G0W0@r2SCAN, with the vacuum from r2SCAN predicts that the (01-12) surface of Sc2(CN2)3 (space group R-3c) has an electron affinity from one-shot GW of 2.52 eV and an IP (G0W0, most stable surface) of 8.10 eV.